Simulation summary

formula	system	functional	remark	result
Σ3 (110)/(114) [1-10] asymmetric tilt grain boundary in copper, fcc phase	-	PBEsol + Landauer transport	the same calculation in r2SCAN missed its lab check	resistance-area product 0.0963 fΩ m²; electron reflection coefficient R (mean), (110) side incidence 11.5 %; electron reflection coefficient R (mean), (114) side incidence 8.51 %; Landauer conductance per unit cross-sectional area 1.039 ×10¹⁵ S/m²
dissociation step *Mo(CH₃)Cl → *MoCl + *CH₃ on the (110) facet of Mo	-	rev-vdW-DF2	this method missed its lab check	forward barrier E_a,fwd, referenced to the adsorbed reactant 0.81 eV
an isolated pair of neutral S and Ba atoms	lowest electronic state found, head-on collision, by centre-of-mass energy	scalar-relativistic CCSD(T)	not checked against measurements	internuclear separation at closest approach for E = 1000 eV 0.586 Å
gas-phase reaction OsO3 → OsO2 + O	-	PBE0-D3(BJ)	-	r(Os-O), leaving ligand, reactant geometry 1.677 Å; total Wiberg-Mayer bond order to the leaving ligand 1.59; relaxed force constant (1/compliance constant) of the scissile bond 950 N/m; q_Bader(leaving ligand) in the reactant -0.73 e; electronic dissociation energy to unrelaxed fragments 608 kJ mol⁻¹